Calculations on Cs<sub>2</sub>NaCrBr<sub>6</sub> (P-3m1, no. 164) with r2SCAN+U+rVV10 shifted to the HSE06 gap yield an onset of direct absorption at 1 per μm of 3.37 eV, a theoretical onset above band gap of 0.28 eV, an onset of direct absorption at 10 per μm of 3.48 eV, a direct absorption at 589 nm of 0.00 per μm and an efficiency of an ideal solar cell 0.5 μm thick by direct absorption of 1.8 %.

With r2SCAN+rVV10 shifted to the HSE06 gap, we obtain for RbZnSbCl6 (P312) an onset of direct absorption at 1 per μm of 4.31 eV, a theoretical onset above band gap of 0.08 eV, an onset of direct absorption at 10 per μm of 4.37 eV, a direct absorption at 589 nm of 0.00 per μm and an efficiency of an ideal solar cell 0.5 μm thick by direct absorption of 0.0 %.

Calculations on RaIF (P4/nmm) with r2SCAN+rVV10 shifted to the HSE06 gap yield an onset of direct absorption at 1 per μm of 5.61 eV, a theoretical onset above band gap of 0.41 eV, an onset of direct absorption at 10 per μm of 6.13 eV, a direct absorption at 589 nm of 0.00 per μm and an efficiency of an ideal solar cell 0.5 μm thick by direct absorption of 0.0 %.

Calculations on C14H13NO3S (P-1) with r2SCAN+rVV10 shifted to the HSE06 gap yield an onset of direct absorption at 1 per μm of 3.77 eV, a theoretical onset above band gap of 0.10 eV, an onset of direct absorption at 10 per μm of 3.77 eV, a direct absorption at 589 nm of 0.00 per μm and an efficiency of an ideal solar cell 0.5 μm thick by direct absorption of 0.3 %.

With r2SCAN shifted to the HSE06 gap with spin–orbit coupling, we obtain for CsAtCl<sub>2</sub> (R-3m, no. 166) an onset of direct absorption at 1 per μm of 3.00 eV, a theoretical onset above band gap of 0.31 eV, an onset of direct absorption at 10 per μm of 5.33 eV, a direct absorption at 589 nm of 0.00 per μm and an efficiency of an ideal solar cell 0.5 μm thick by direct absorption of 4.0 %.

With r2SCAN shifted to the HSE06 gap, we obtain for RbInH<sub>4</sub> (I4<sub>1</sub>/a, no. 88) an onset of direct absorption at 1 per μm of 5.58 eV, a theoretical onset above band gap of 0.44 eV, an onset of direct absorption at 10 per μm of 5.98 eV, a direct absorption at 589 nm of 0.00 per μm and an efficiency of an ideal solar cell 0.5 μm thick by direct absorption of 0.0 %.

Calculations on Mg30SnVO32 (P4/mmm) with r2SCAN+U shifted to the HSE06 gap yield an onset of direct absorption at 1 per μm of 3.36 eV, a theoretical onset above band gap of 0.39 eV, an onset of direct absorption at 10 per μm of 3.61 eV, a direct absorption at 589 nm of 0.00 per μm and an efficiency of an ideal solar cell 0.5 μm thick by direct absorption of 1.7 %.

Calculations on C<sub>5</sub>H<sub>4</sub>CuNS (C2/c, no. 15) with r2SCAN+rVV10 shifted to the HSE06 gap yield an onset of direct absorption at 1 per μm of 2.82 eV, a theoretical onset above band gap of 0.03 eV, an onset of direct absorption at 10 per μm of 2.86 eV, a direct absorption at 589 nm of 0.00 per μm and an efficiency of an ideal solar cell 0.5 μm thick by direct absorption of 6.7 %.

With r2SCAN shifted to the HSE06 gap, we obtain for SrCrTeO<sub>6</sub> (P-31c, no. 163) an onset of direct absorption at 1 per μm of 2.94 eV, a theoretical onset above band gap of 0.04 eV, an onset of direct absorption at 10 per μm of 3.02 eV, a direct absorption at 589 nm of 0.00 per μm and an efficiency of an ideal solar cell 0.5 μm thick by direct absorption of 3.4 %.

Calculations on TlNbCl<sub>6</sub> (C2/c, no. 15) with r2SCAN+rVV10 shifted to the HSE06 gap yield an onset of direct absorption at 1 per μm of 3.24 eV, a theoretical onset above band gap of 0.07 eV, an onset of direct absorption at 10 per μm of 3.42 eV, a direct absorption at 589 nm of 0.00 per μm and an efficiency of an ideal solar cell 0.5 μm thick by direct absorption of 2.6 %.

With r2SCAN shifted to the HSE06 gap, we obtain for Cs<sub>3</sub>AcV<sub>2</sub>O<sub>8</sub> (P-3m1, no. 164) an onset of direct absorption at 1 per μm of 5.15 eV, a theoretical onset above band gap of 0.00 eV, an onset of direct absorption at 10 per μm of 5.39 eV, a direct absorption at 589 nm of 0.00 per μm and an efficiency of an ideal solar cell 0.5 μm thick by direct absorption of 0.0 %.

With r2SCAN shifted to the HSE06 gap, we obtain for Cs2HPO3 (Pnma) an onset of direct absorption at 1 per μm of 6.68 eV, a theoretical onset above band gap of 0.15 eV, an onset of direct absorption at 10 per μm of 7.34 eV, a direct absorption at 589 nm of 0.00 per μm and an efficiency of an ideal solar cell 0.5 μm thick by direct absorption of 0.0 %.

With r2SCAN+rVV10 shifted to the HSE06 gap, we obtain for SrEuI<sub>4</sub> (P2/m, no. 10) an onset of direct absorption at 1 per μm of 3.27 eV, a theoretical onset above band gap of 0.07 eV, an onset of direct absorption at 10 per μm of 6.69 eV, a direct absorption at 589 nm of 0.00 per μm and an efficiency of an ideal solar cell 0.5 μm thick by direct absorption of 2.4 %.

Calculations on K6PbF8 (R-3) with r2SCAN shifted to the HSE06 gap yield an onset of direct absorption at 1 per μm of 6.47 eV, a theoretical onset above band gap of 0.02 eV, an onset of direct absorption at 10 per μm of 6.52 eV, a direct absorption at 589 nm of 0.00 per μm and an efficiency of an ideal solar cell 0.5 μm thick by direct absorption of 0.0 %.

Calculations on Ag<sub>2</sub>Pb<sub>3</sub>Br<sub>8</sub> (C2/m, no. 12) with r2SCAN+rVV10 shifted to the HSE06 gap yield an onset of direct absorption at 1 per μm of 3.68 eV, a theoretical onset above band gap of 0.25 eV, an onset of direct absorption at 10 per μm of 4.02 eV, a direct absorption at 589 nm of 0.00 per μm and an efficiency of an ideal solar cell 0.5 μm thick by direct absorption of 0.8 %.

Calculations on Ra<sub>2</sub>MnB<sub>6</sub>O<sub>12</sub> (R-3, no. 148) with r2SCAN+U shifted to the HSE06 gap yield an onset of direct absorption at 1 per μm of 6.01 eV, a theoretical onset above band gap of 1.13 eV, an onset of direct absorption at 10 per μm of 7.70 eV, a direct absorption at 589 nm of 0.00 per μm and an efficiency of an ideal solar cell 0.5 μm thick by direct absorption of 0.0 %.

Calculations on Li<sub>2</sub>PuF<sub>6</sub> (P-31m, no. 162) with r2SCAN shifted to the HSE06 gap yield an onset of direct absorption at 1 per μm of 3.88 eV, a theoretical onset above band gap of 0.07 eV, an onset of direct absorption at 10 per μm of 7.03 eV, a direct absorption at 589 nm of 0.00 per μm and an efficiency of an ideal solar cell 0.5 μm thick by direct absorption of 0.1 %.

With r2SCAN shifted to the HSE06 gap, we obtain for SrAl<sub>4</sub>S<sub>7</sub> (Pmn2<sub>1</sub>, no. 31) an onset of direct absorption at 1 per μm of 4.77 eV, a theoretical onset above band gap of 0.36 eV, an onset of direct absorption at 10 per μm of 5.10 eV, a direct absorption at 589 nm of 0.00 per μm and an efficiency of an ideal solar cell 0.5 μm thick by direct absorption of 0.0 %.

With r2SCAN+U shifted to the HSE06 gap, we obtain for RbCoSbF6 (P3) an onset of direct absorption at 1 per μm of 4.93 eV, a theoretical onset above band gap of 0.15 eV, an onset of direct absorption at 10 per μm of 5.89 eV, a direct absorption at 589 nm of 0.00 per μm and an efficiency of an ideal solar cell 0.5 μm thick by direct absorption of 0.0 %.

Calculations on Rb<sub>2</sub>Cd<sub>3</sub>Br<sub>8</sub> (C2/m, no. 12) with r2SCAN+rVV10 shifted to the HSE06 gap yield an onset of direct absorption at 1 per μm of 4.38 eV, a theoretical onset above band gap of 0.23 eV, an onset of direct absorption at 10 per μm of 5.11 eV, a direct absorption at 589 nm of 0.00 per μm and an efficiency of an ideal solar cell 0.5 μm thick by direct absorption of 0.0 %.

With r2SCAN shifted to the HSE06 gap, we obtain for CsPaWO<sub>6</sub> (Imma, no. 74) an onset of direct absorption at 1 per μm of 4.05 eV, a theoretical onset above band gap of 0.66 eV, an onset of direct absorption at 10 per μm of 4.30 eV, a direct absorption at 589 nm of 0.00 per μm and an efficiency of an ideal solar cell 0.5 μm thick by direct absorption of 0.3 %.

With r2SCAN+U shifted to the HSE06 gap, we obtain for In<sub>2</sub>AlCrO<sub>6</sub> (R3, no. 146) an onset of direct absorption at 1 per μm of 4.46 eV, a theoretical onset above band gap of 1.00 eV, an onset of direct absorption at 10 per μm of 4.92 eV, a direct absorption at 589 nm of 0.00 per μm and an efficiency of an ideal solar cell 0.5 μm thick by direct absorption of 0.0 %.

With r2SCAN shifted to the HSE06 gap, we obtain for Th(SeO3)2 (P21/c) an onset of direct absorption at 1 per μm of 5.80 eV, a theoretical onset above band gap of 0.23 eV, an onset of direct absorption at 10 per μm of 6.23 eV, a direct absorption at 589 nm of 0.00 per μm and an efficiency of an ideal solar cell 0.5 μm thick by direct absorption of 0.0 %.

Calculations on sodium hexachloromolybdate(III) (Na<sub>3</sub>MoCl<sub>6</sub>) (P-31c, no. 163) with r2SCAN+U+rVV10 shifted to the HSE06 gap yield an onset of direct absorption at 1 per μm of 4.21 eV, a theoretical onset above band gap of 0.44 eV, an onset of direct absorption at 10 per μm of 5.33 eV, a direct absorption at 589 nm of 0.00 per μm and an efficiency of an ideal solar cell 0.5 μm thick by direct absorption of 0.0 %.

With r2SCAN shifted to the HSE06 gap, we obtain for PbCu<sub>2</sub>TeO<sub>6</sub> (P1, no. 1) an onset of direct absorption at 1 per μm of 2.82 eV, a theoretical onset above band gap of 0.01 eV, an onset of direct absorption at 10 per μm of 2.87 eV, a direct absorption at 589 nm of 0.00 per μm and an efficiency of an ideal solar cell 0.5 μm thick by direct absorption of 6.8 %.

With r2SCAN+U shifted to the HSE06 gap, we obtain for FeGaTeO<sub>6</sub> (P-31c, no. 163) an onset of direct absorption at 1 per μm of 3.57 eV, a theoretical onset above band gap of 0.09 eV, an onset of direct absorption at 10 per μm of 3.74 eV, a direct absorption at 589 nm of 0.00 per μm and an efficiency of an ideal solar cell 0.5 μm thick by direct absorption of 1.0 %.

Calculations on CaB<sub>3</sub>O<sub>4</sub>(OH)<sub>3</sub>·H<sub>2</sub>O (P2<sub>1</sub>, no. 4) with r2SCAN shifted to the HSE06 gap yield an onset of direct absorption at 1 per μm of 8.10 eV, a theoretical onset above band gap of 0.53 eV, an onset of direct absorption at 10 per μm of 9.03 eV, a direct absorption at 589 nm of 0.00 per μm and an efficiency of an ideal solar cell 0.5 μm thick by direct absorption of 0.0 %.

Calculations on C<sub>5</sub>H<sub>7</sub>Cl<sub>3</sub>O (P2<sub>1</sub>/c, no. 14) with r2SCAN+rVV10 shifted to the HSE06 gap yield an onset of direct absorption at 1 per μm of 5.28 eV, a theoretical onset above band gap of 0.02 eV, an onset of direct absorption at 10 per μm of 6.98 eV, a direct absorption at 589 nm of 0.00 per μm and an efficiency of an ideal solar cell 0.5 μm thick by direct absorption of 0.0 %.

Calculations on C18H36Cl4N8O6Pt (P-1) with r2SCAN+rVV10 shifted to the HSE06 gap yield an onset of direct absorption at 1 per μm of 3.46 eV, a theoretical onset above band gap of 0.17 eV, an onset of direct absorption at 10 per μm of 4.37 eV, a direct absorption at 589 nm of 0.00 per μm and an efficiency of an ideal solar cell 0.5 μm thick by direct absorption of 0.8 %.

Calculations on Ba<sub>2</sub>IClF<sub>2</sub> (P4mm, no. 99) with r2SCAN shifted to the HSE06 gap with spin–orbit coupling yield an onset of direct absorption at 1 per μm of 5.50 eV, a theoretical onset above band gap of 0.21 eV, an onset of direct absorption at 10 per μm of 6.40 eV, a direct absorption at 589 nm of 0.00 per μm and an efficiency of an ideal solar cell 0.5 μm thick by direct absorption of 0.0 %.

With r2SCAN shifted to the HSE06 gap, we obtain for cesium metatitanate (Cs<sub>2</sub>TiO<sub>3</sub>) (Cmcm, no. 63) an onset of direct absorption at 1 per μm of 5.34 eV, a theoretical onset above band gap of 0.22 eV, an onset of direct absorption at 10 per μm of 5.66 eV, a direct absorption at 589 nm of 0.00 per μm and an efficiency of an ideal solar cell 0.5 μm thick by direct absorption of 0.0 %.

With r2SCAN+rVV10 shifted to the HSE06 gap, we obtain for TlPbPS<sub>4</sub> (Pnma, no. 62) an onset of direct absorption at 1 per μm of 2.96 eV, a theoretical onset above band gap of 0.22 eV, an onset of direct absorption at 10 per μm of 3.38 eV, a direct absorption at 589 nm of 0.00 per μm and an efficiency of an ideal solar cell 0.5 μm thick by direct absorption of 4.7 %.